First-principles data

PBEsol ΔSCF on r²SCAN+rVV10 geometries predicts that a C atom (in a molecule with no bond to the surface; bonded to 2 H, N and C; one of 4 alike) of intact adsorbed Hf(NEtMe)4 on (101) surface of α-cristobalite SiO2 bearing 2.4 trimethylsiloxy and 2.4 OH groups per square nanometer (coverage 0.61 per nm²) (remark: not checked against measurements; one of several forms of this termination) has a C 1s CLS relative to C bonded to 2 H, one N and one C in an isolated Hf(NEtMe)4 molecule of -0.68 eV. r²SCAN on HSE06 geometries gives Ga replacing Al next to C replacing O (GaAl–CO) in α-aluminium oxide (charge +3, spin 1/2, about C1 symmetry, nucleus: O with 1 C at 1.42 Å and 3 Al at 1.95 to 2.08 Å, 1.42 Å from the atom with the most spin) a nuclear quadrupole coupling constant of ¹⁷O of -7.85 MHz and a net spin within the atom's Voronoi cell of 0.071 electrons. LAK on r²SCAN geometries gives an O atom (bonded to 4 Zn at 1.95 to 2.02 Å) (the lower in coupling of 2 such) in amorphous Ga-Zn oxide (Ga:Zn = 1:5) (defect-free, quenched sample 3) (remark: such values missed their lab check; a learned potential made the glass) a C_Q(¹⁷O) of 2.09 MHz. r²SCAN+rVV10 gives an isolated slab with 10 metal-atom layers built from bulk ferroelectric Pca21 Hf0.5Zr0.5O2 in the (111) orientation (polar axis c, Hf and Zr in alternate planes, with 1 × (OH⁻ added on the positive face and H⁺ added on the negative face) per 45 Å² cell) (remark: not checked against measurements) a percent change in the distance between cation planes 7 and 8 with respect to the bulk (counting from the positively polarized surface) of 0.0 %, a percent change in the distance between cation planes 8 and 9 with respect to the bulk (counting from the positively polarized surface) of 0.1 % and a percent change in the distance between cation planes 9 and 10 with respect to the bulk (counting from the positively polarized surface) of -0.4 %. B3LYP-D4/C-PCM gives the aqueous cleavage of the Si-N bond of Si(OSiH3)(NH2)2-NHSiH3 (a cluster model of silicon oxynitride) by water (helped by H3PO4) (3 further explicit waters, etchant at 1 mol/L, associative path) (remark: this method missed its lab check; probably overstates the barrier, as another protonated group would leave first; another of the molecules may react from a side branch more easily; ωB97M-V's Si-N barriers are far below those from measured etch rates) a ΔG(lower → upper point) at T = 25 °C using the barrier-determining pair from ωB97M-V of 55.4 kJ mol⁻¹. r²SCAN+rVV10 predicts that a 3-atom Nb cluster on bare rutile TiO2(110) (lowest flat-lying form) (remark: depends on the slab's thickness) has a minimum Nb-Nb interatomic distance in the cluster of 2.61 Å, a distance to the nearest surface O atom of 2.01 Å, a Bader charge transfer from the cluster to the support (positive when the cluster loses electrons) of 2.89 e, a Σm_Hirshfeld over the cluster atoms (spin only) of 0.7 Bohr magnetons and a cluster–support adhesion energy, E_adh (gas-phase cluster fixed in the adsorbed geometry as reference, positive for binding) of 10.98 eV. PBEsol ΔSCF on HSE06 geometries predicts that a Zr atom (bonded to 5 O at 1.94 to 2.24 Å and 1 Si at 2.88 Å; 2.0 Å from the defect's centre; 1.3 Å into the amorphous ZrO2 from the interface) at an O vacancy (charge 0; 0.3 Å into the amorphous ZrO2 from the interface) in a stack of a-ZrO2 on a-SiO2 (remark: atoms' shifts narrowly missed their lab check; one small model of the interface) has a Zr 3d CLS vs. mean BE inside defect-free a-ZrO2 of -0.45 eV, an initial-state component of the Zr 3d binding-energy shift, referenced to the average peak position inside the pristine a-ZrO2 of -0.41 eV and a final-state contribution to the Zr 3d core-level shift relative to the mean line inside defect-free amorphous ZrO2 of -0.04 eV. RPBE on r²SCAN geometries gives interstitial K in amorphous W50Si20N30 (relaxed from the largest voids, mean over sites) (remark: the same calculation in r2SCAN missed its lab check; a learned potential made the glass; other atoms move most in some hops; single hops understate the barrier to diffusion) a migration barrier of the lowest-energy single hop, relative to its starting site of 2.33 eV and an E_sol(TS) of the lowest-barrier hop, ref. bulk K of 5.48 eV. LAK on r²SCAN geometries gives a Zn atom (bonded to 4 O at 1.91 to 2.06 Å) in amorphous In-Ga-Zn oxide (In:Ga:Zn = 1:1:4) (defect-free, quenched sample 5) (remark: such values missed their lab check; a learned potential made the glass) a nuclear quadrupole coupling constant C_Q of ⁶⁷Zn of -21.9 MHz. HSE06 predicts that a Ge vacancy next to a substitutional C dopant (VGe–CGe) in germanium-I (at the measured lattice, charge -3, C3v symmetry) has a mean C–Ge distance over 3 neighbors of the defect C atom in a 64-site cell with one k-point of 1.992 Å. PBEsol + Landauer transport predicts that Cu substituting for Si at the (011) twin boundary in MnP-type NiSi (3.01 solute atoms per nm²) (remark: the same calculation in r2SCAN missed its lab check on pure metals' clean boundaries; the solute hardly binds there; the solute's site lies off the boundary plane; may not be converged) has an added area-specific resistance vs. the undoped boundary of 0.54 fΩ m², a resistance-area product of 2.32 fΩ m², a mean reflection coefficient for electrons of 56.9 % and a Landauer G/A of 0.2456 ×10¹⁵ S/m². PBEsol (partly with r²SCAN force constants) + T-matrix and Boltzmann transport gives Ag replacing In (AgIn) in IGZO (R3m, no. 160) (ordered model, neutral, 2 unpaired electrons, 1e20 defects/cm³) (remark: the same calculation in r2SCAN missed its lab check; leaves out scattering by the defect's spin or reorientation; the change in the bonds probably reaches beyond the atoms calculated; the real, disordered material conducts heat much less well) a mean rate of pure mass-difference scattering of phonons by defects at 0.5 THz of 6.4e-05 ns⁻¹, a mean rate of pure mass-difference scattering of phonons by defects at 1 THz of 0.0010 ns⁻¹, a mean rate of pure mass-difference scattering of phonons by defects at 1.5 THz of 0.0058 ns⁻¹, a mean rate of pure mass-difference scattering of phonons by defects at 2 THz of 0.019 ns⁻¹, a mean rate of pure mass-difference scattering of phonons by defects at 3 THz of 1.5 ns⁻¹ and a mean rate of pure mass-difference scattering of phonons by defects at 4 THz of 0.47 ns⁻¹. r²SCAN+rVV10 predicts that acetic acid adsorbed on Si(100)-(2×1), with one Br on each dimer atom (coverage 0.85 per nm², intact) has a smallest interatomic distance between non-bonded adsorbate H and surface Br atoms of 2.84 Å, a largest Δd(C-H) on adsorption of -0.006 Å, a largest Δd(C-O) on adsorption of -0.005 Å and a largest Δd(O-H) on adsorption of 0.003 Å. rev-vdW-DF2 gives the reaction NH3* + F* → NH2* + HF* on Al/Cu-terminated η2-CuAl(001) (axes b < c < a) (remark: not checked against measurements) a ΔEr (each adsorbed species calculated separately) of 1.35 eV. PBE0-D3(BJ) on r²SCAN+rVV10 geometries predicts that the reaction Ge-O + HBr → Ge-Br + H-O of one molecule with one Ge-O bond in a-GeO2 (at one 1.74 Å bond picked for a low product, with the attacked Ge bonded to 4 O, and the leaving O to 2 Ge at an angle of 136° to the bond) (remark: a learned potential made the glass) has a calculated gamma-point energy gap of the simulation cell before exposure to the molecule of 6.01 eV and a calculated band gap Eg of the simulation cell (Γ point, pre-reactive complex) of 4.75 eV. LAK on r²SCAN geometries predicts that an O atom (bonded to 3 In at 2.08 to 2.13 Å) in a-In-Ga-O (cation ratio In:Ga = 2:1) (defect-free, quenched sample 4) (remark: such values missed their lab check; a learned potential made the glass) has a C_Q(¹⁷O) of 3.26 MHz.